| crystal | system | theory | remark | result |
|---|---|---|---|---|
| α-cristobalite SiO2(101) with 4.9 single silanols per nm² | reaction O-Co(iPr-amd)* + N2H4 → O-Co(NHNH2)* + HiPr-amd (co-reactant's ligand exchange; following O-H* + Co(iPr-amd)2 → O-Co(iPr-amd)* + HiPr-amd; the grafted Co is bonded to one O and one OH of the surface; iPr-amd = N,N'-diisopropylacetamidinato), 1.63 nm² cell | rev-vdW-DF2//r2SCAN+rVV10 | r2SCAN+rVV10 missed its lab check on barriers; the reference surface isn't in its lowest form; the reference surface relaxed to a lower form | activation barrier (from the adsorbed state) 0.32 eV; transition-state energy (relative to the separated reactants) -0.93 eV; reverse barrier (from the adsorbed products) 0.28 eV; overall barrier (largest rise from any state to a later one, desorption included) 1.61 eV |
| bare α-Al₂O₃ surface with (0001) orientation | reaction WF5* → WF4* + F* (further dissociation; following WF6 → WF5* + F*; the grafted W is bonded to three O of the surface), 1.37 nm² surface cell | rev-vdW-DF2//r2SCAN+rVV10 | not checked against measurements; a lower path may exist; the starting surface has a lower form | activation barrier 0.05 eV; reverse barrier 0.50 eV; overall barrier (largest rise from any state to a later one) 0.05 eV |
| Si(111), with one H on each top Si atom | etch step (*Si)3SiBr + HCl(g) → (*Si)2SiBrCl + *SiH (HCl breaking the Si-Si back bond), 1.15 nm² cell | rev-vdW-DF2//r2SCAN+rVV10 | r2SCAN+rVV10 missed its lab check on barriers; a higher saddle may lie on the way; a lower path may exist; other bonds change too | activation barrier (from the adsorbed state) 1.95 eV; transition-state energy (relative to the separated reactants) 1.76 eV; reverse barrier (from an intermediate) 1.64 eV |
| otherwise bare InN(112̄0) | reaction H* + H* → H2(g) (recombinative desorption) at two bonded surface atoms (In-H and N-H), 1.40 nm² surface cell | rev-vdW-DF2//r2SCAN+rVV10 | r2SCAN+rVV10 missed its lab check on barriers | activation barrier 2.00 eV; reverse barrier (from the adsorbed products) 0.85 eV |
| Ge(111) covered by 1 ML F (one per top Ge atom) | etch step (*Ge)3GeF + H2O(g) → (*Ge)3Ge(OH) + HF(g) (H2O replacing F), 1.25 nm² surface cell | r2SCAN+rVV10 | this method missed its lab check on barriers | activation barrier (from the adsorbed state) 0.65 eV; transition-state energy (relative to the separated reactants) 0.08 eV; reverse barrier (from the adsorbed products) 0.43 eV; overall barrier (largest rise from any state to a later one, desorption included) 0.72 eV |
| Zn₂SiO₄ glass | reaction Si-O + NH3 → Si-NH2 + H-O of one molecule with one Si-O bond, one typical bond, r(Si–O) = 1.61 Å, CN(attacked Si) = 4 O, CN(leaving O) = 1 Si + 2 Zn, θ at O = 108°, 143° relative to the bond | PBE0-D3(BJ) on r2SCAN+rVV10 geometries | barely checked against measurements; a learned potential made the glass; other bonds change too; probably about 0.2 eV too low, to judge by coupled cluster on molecules; the search is unsure in glasses with a metal; includes the molecule's move from another atom, where it may react more easily; the attacked bond doesn't fully break | activation barrier (from the molecule's lowest state beside the bond) 1.74 eV |
| otherwise H-covered Si(001)-2×1, with its top layer of Ge | reaction B(C2H5)2* → BH(C2H5)* + C2H4(g) (β-hydride elimination; the group's β H atom goes to the B atom that bore the alkyl) at the two atoms of one dimer (Ge-B(C2H5)2 and Ge-H), 2.36 nm² supercell | r2SCAN+rVV10 | not checked against measurements; no saddle was found | activation barrier 1.73 eV |
| bare wurtzite ZnO(10-10) | reaction TiCl3* → TiCl2* + Cl* (further dissociation; following TiCl4 → TiCl3* + Cl*; the grafted Ti is bonded to two O of the surface), 1.34 nm² cell | RPBE//r2SCAN+rVV10 | not checked against measurements | activation barrier 0.32 eV; reverse barrier 0.90 eV |
| fluorinated monoclinic ZrO2(-111), with 18.0 F per nm² | ligand transfer F* + SiHCl(CH3)2 → H* + SiFCl(CH3)2, which hands H to a top Zr atom (originally bonded to 5 F and 3 O), 1.33 nm² cell | RPBE//r2SCAN+rVV10 | r2SCAN+rVV10 missed its lab check on barriers; the starting site has a lower form; the surface is metastable, as it has a lower form | activation barrier (from the adsorbed state) 1.05 eV; transition-state energy (relative to the separated reactants) 1.47 eV; reverse barrier (from the adsorbed products) 0.43 eV |
| hydroxylated rutile SnO₂(110) with terminal OH at 4.7 nm⁻² and bridging OH at 4.7 nm⁻² | reaction O-H* + InEt3 → O-InEt2* + C2H6 (first ligand exchange), 1.29 nm² surface cell | HSE06-D3(BJ)//r2SCAN+rVV10 | r2SCAN+rVV10 missed its lab check on barriers; a lower path may exist; charge probably enters the slab's conduction band, so it's sensitive to the k-mesh and method; other bonds change too; sensitive to the slab's thickness | activation barrier (from the adsorbed state) 0.30 eV; overall barrier (largest rise from any state to a later one, desorption included) 0.30 eV |
| otherwise clean GaN(10-10) | reaction SiH3* → SiH2* + H* (decomposition of an adsorbed fragment; the group's H moves to a surface Ga atom that is three or more bonds from its site, and its Si atom bonds to a surface N atom that is two bonds from its site) at two bonded surface atoms (Ga-H and N-SiH3), 1.32 nm² cell | RPBE//r2SCAN+rVV10 | r2SCAN+rVV10 missed its lab check on barriers | activation barrier 1.18 eV; reverse barrier 0.59 eV |
| amorphous Si2N2O with 1.7 NH2, 3.4 OH and 3.4 NH per nm² | reaction NH2* + MeOH → OMe* + NH3 (surface group's replacement), 1.18 nm² supercell | RPBE//r2SCAN+rVV10 | not checked against measurements; a more strongly bound state lies off this path; its edge-sharing tetrahedra may be unusually reactive; one patch of a glass that a learned potential made; the gas binds more strongly elsewhere, from where a barrier would be higher | activation barrier (from the adsorbed state) 1.42 eV |
| hydroxylated monoclinic HfO2(001), with 7.6 bridging OH per nm² | reaction O-Zr(C5H5)(NMe2)2* + H2O → O-Zr(C5H5)(NMe2)(OH)* + HNMe2 (co-reactant's ligand exchange; following O-H* + ZrCp(NMe2)3 → O-Zr(C5H5)(NMe2)2* + HNMe2; the grafted Zr is bonded to two O and one OH of the surface), 1.06 nm² cell | HSE06-D3(BJ)//r2SCAN+rVV10 | r2SCAN+rVV10 missed its lab check on barriers; a higher saddle may lie on the way; the barrier may be largely the molecule's release from another site | activation barrier (from the adsorbed state) 0.79 eV; transition-state energy (relative to the separated reactants) -0.07 eV; reverse barrier (from the adsorbed products) 1.11 eV |
| bare InP(110) surface | reaction GeH4(g) → GeH3* + H* (dissociative adsorption; GeH3 goes to the In atom and H to the P atom) at two bonded surface atoms (bare In and bare P), 1.47 nm² surface cell | ωB97M-V//r2SCAN+rVV10 | r2SCAN+rVV10 missed its lab check on barriers | activation barrier (from the adsorbed state) 1.61 eV; transition-state energy (relative to the separated reactants) 1.22 eV; reverse barrier 1.68 eV; overall barrier (largest rise from any state to a later one) 1.61 eV |
| α-AlF₃(011̄2), 5c site | ligand transfer F* + BCl3 → Cl* + BFCl2, which hands Cl to a top Al atom (originally bonded to 5 F; already with 1 Cl in place of as many F), 1.92 nm² surface cell | HSE06-D3(BJ)//r2SCAN+rVV10 | r2SCAN+rVV10 missed its lab check on barriers; no saddle was found; other bonds change too; the ligand ends on another atom | activation barrier (from the adsorbed state) 0.41 eV |
| ZnF₂(110) + 1 ZnF₂ unit | ligand transfer F* + Hhfac → hfac* + HF, which hands hfac to the added Zn atom (originally bonded to 5 F), 1.65 nm² surface cell | rev-vdW-DF2//r2SCAN+rVV10 | r2SCAN+rVV10 missed its lab check on barriers | activation barrier (from the adsorbed state) 0.54 eV; transition-state energy (relative to the separated reactants) -0.65 eV; reverse barrier (from the adsorbed products) 0.43 eV |
| β-ZrF4(100) | ligand transfer F* + SiCl4 → Cl* + SiFCl3, which hands Cl to a top Zr atom (originally bonded to 6 F; already with 2 Cl in place of as many F), 1.54 nm² cell | RPBE//r2SCAN+rVV10 | r2SCAN+rVV10 missed its lab check on barriers | activation barrier (from the adsorbed state) 1.95 eV; transition-state energy (relative to the separated reactants) 2.46 eV; reverse barrier (from the adsorbed products) 0.93 eV |
| clean Si(001)-2×1, strained by +3.0% in its plane | reaction In (adatom) + Si (top layer) → In (top layer) + Si (adatom) (an adatom's exchange into the top layer), 2.51 nm² cell | HSE06-D3(BJ)//r2SCAN+rVV10 | not checked against measurements; a bare dimer is flat rather than buckled in some state; a structure isn't fully relaxed; its electronic state is in doubt; on this stretched face a flat dimer may be lower | activation barrier 1.65 eV; reverse barrier 0.84 eV |
| (0001) surface of β-Si₃N₄ covered with NH₂ (6.0 nm⁻²) and NH (6.0 nm⁻²) | reaction B-N-H* + Ti(NMe2)4 → B-N-Ti(NMe2)3* + HNMe2 (next cycle's ligand exchange; following N-H* + BCl3 → N-BCl2* + HCl and then N-BCl2* + NH3 → N-BCl(NH2)* + HCl and then N-BCl(NH2)* + NH3 → N-B(NH2)2* + HCl; the grafted B is bonded to one NH of the surface), 1.50 nm² supercell | r2SCAN+rVV10 | this method missed its lab check on barriers | activation barrier (from the adsorbed state) 0.60 eV; transition-state energy (relative to the separated reactants) -0.16 eV; reverse barrier (from the adsorbed products) 0.81 eV; overall barrier (largest rise from any state to a later one, desorption included) 0.60 eV |
| Co(0001) surface, no adsorbates or surface termination groups | reaction NMe2* → MeN=CH2* + H* (ligand's decomposition on a metal; following HNMe2 → NMe2* + H), 0.84 nm² surface cell | rev-vdW-DF2//r2SCAN+rVV10 | - | activation barrier 0.74 eV; reverse barrier 0.70 eV |
| Ga₂O₃ glass | reaction Ga-O + H2 → Ga-H + H-O of one molecule with one Ga-O bond, single 1.79 Å bond picked for low TS energy, attacked Ga 4-fold coordinated by O, leaving O 2-fold coordinated by Ga, bond angle at that O 103° | r2SCAN+rVV10 | barely checked against measurements; a learned potential made the glass; other bonds change too; probably about 0.2 eV too low, to judge by coupled cluster on molecules; the search is unsure in glasses with a metal; reducing the cations instead may be far more favourable | activation barrier (from the molecule's lowest state beside the bond) 0.30 eV |
| otherwise hydrogen-covered germanium (001)-(2×1) surface | reaction Ga(CH3)3(g) → Ga(CH3)2* + CH3* (dissociative adsorption; Ga(CH3)2 goes to the Ge atom and CH3 to the Sn atom) at neighbouring atoms of two dimers in one row (bare Ge and bare Sn), 2.56 nm² surface cell | r2SCAN+rVV10 | this method missed its lab check on barriers; no saddle was found | activation barrier (from the start of the path) 0.00 eV |
| Nb(110) with 0.8 F/nm² on the terrace | etch step *NbF3 + *F → NbF4(g) (the Nb is an adatom, and takes F from the terrace), 1.23 nm² surface cell | RPBE//r2SCAN+rVV10 | not checked against measurements; a higher saddle may lie on the way | activation barrier 0.29 eV; reverse barrier (from the adsorbed products) 0.46 eV |
| bare InSb(110) surface | reaction GaCl3(g) → GaCl2* + Cl* (dissociative adsorption; GaCl2 goes to the Sb atom and Cl to the In atom) at two bonded surface atoms (bare In and bare Sb), 1.80 nm² surface cell | rev-vdW-DF2//r2SCAN+rVV10 | r2SCAN+rVV10 missed its lab check on barriers | activation barrier (from the adsorbed state) 0.79 eV; transition-state energy (relative to the separated reactants) -1.08 eV; reverse barrier 0.42 eV |
| amorphous hydrogenated silicon with 10 at.% hydrogen content (simulated as H₁₂Si₁₀₈) | reaction Si-H + CH3OH → Si-OCH3 + H2 of one molecule with one Si-H bond, selected Si–H bond, r = 1.5 Å, low TS energy, Si (attacked) 1.50 Å from H and 2.35, 2.45, 2.49 Å from its Si neighbours, H (leaving) bound to 1 Si | r2SCAN+rVV10 | barely checked against measurements; a learned potential made the glass; other bonds change too; probably about 0.2 eV too low, to judge by coupled cluster on molecules | activation barrier (from the molecule's lowest state beside the bond) 1.69 eV |
| bixbyite-structure In₂O₃(111) fluorinated to 3.4 F per nm² | ligand transfer F* + HCl → Cl* + HF, which hands Cl to a top In atom (originally bonded to 3 O and 3 F), 1.78 nm² surface cell | r2SCAN+rVV10 | this method missed its lab check on barriers; a barrierless path may exist; the reagent may bind far more strongly at the surface's O | activation barrier (from the adsorbed state) 0.31 eV; overall barrier (largest rise from any state to a later one, desorption included) 1.10 eV |
| 4H-polytype SiC(0001) otherwise covered by H | reaction H(g) + Cl* → HCl(g) (abstraction by a radical) at a surface Si atom, H on an adjacent Si, 0.98 nm² surface cell | r2SCAN+rVV10 | this method missed its lab check on barriers | activation barrier (from the adsorbed state) 0.48 eV; transition-state energy (relative to the separated reactants) 0.46 eV; reverse barrier (from the adsorbed products) 0.33 eV |
| TiN(111), with a full layer of NH in the places of the next N | reaction N-H* + SiH3(NiPr2) → N-SiH3* + HNiPr2 (first ligand exchange), 0.93 nm² cell | RPBE//r2SCAN+rVV10 | r2SCAN+rVV10 missed its lab check on barriers | activation barrier (from the adsorbed state) 2.11 eV; transition-state energy (relative to the separated reactants) 2.64 eV; reverse barrier (from the adsorbed products) 2.58 eV; overall barrier (largest rise from any state to a later one, desorption included) 2.64 eV |
| OH-terminated anatase TiO₂(001) with 4.7 terminal OH groups per nm² | reaction O-H* + ZrCl4 → O-ZrCl3* + HCl (first ligand exchange), 1.28 nm² surface cell | r2SCAN+rVV10 | this method missed its lab check on barriers | activation barrier (from the adsorbed state) 0.80 eV; transition-state energy (relative to the separated reactants) -0.64 eV; overall barrier (largest rise from any state to a later one, desorption included) 1.22 eV |
| bare tetragonal SrTiO3(001), SrO-ended | etch step F2(g) → 2 F (each on 2 Sr) (F2 breaking its F-F bond), 1.21 nm² cell | r2SCAN+rVV10 | not checked against measurements; a spin crossing wasn't calculated; no saddle was found | activation barrier (from the start of the path) 0.00 eV |